{"compound": "Cd1 Cr2 Te4", "space_group": "Fd-3m", "system": "(311) surface plane", "method": "r2SCAN", "surface formation energy [J/m^2]": 0.5}